Task: estimate the v2-sregTM result for monoclinic Rb₂TeBr₄I₂ in C2/m.
Answer: direction-averaged hole mass m_h (harmonic mean) 1.190 m₀